Calculated properties

Within r2SCAN+D3(BJ)-ATM, the cadmium zinc indium oxide CdZn2In2O6 (space group #160) is found to have an electron effective mass m* of 0.18 m₀. the barium tin oxide BaSnO2 (space group #59) was studied in r2SCAN meta-GGA (remark: doubtful), where its electron effective mass m* equals 0.95 m₀. Within r2SCAN meta-GGA, the sodium copper selenide NaCu3Se2 (space group #164) is found to have an electron effective mass m* of 0.29 m₀. Ba2TeCl2 (space group #164) was studied in TASK, where its electron effective mass m* equals 0.61 m₀. Ba2HfSe4 (space group I4/mmm) was studied in OFR2, where its electron effective mass m* equals 0.22 m₀. TlSbF6 (space group R-3) was studied in DFT-LDA, where its electron effective mass m* equals 1.14 m₀. Within TASK, the sodium tantalum arsenide NaTaAs2 (space group #122) is found to have an electron effective mass m* of 0.74 m₀. Within HLE16, the calcium silver gallium telluride CaAgGaTe3 (space group #8) is found to have an electron effective mass m* of 0.34 m₀.